Task: estimate the rev-vdW-DF2 result for a sheet of ordered PtS0.5Se1.5 in Pm (1L nanosheet).
Answer: theoretical direct gap E_g,dir 1.532 eV

Task: estimate the DFT-PBEsol result for the (110) surface plane of AlSc2Mg in Fm-3m (4.9-Å-thick slab).
Answer: theoretical electronic band gap 0.00 eV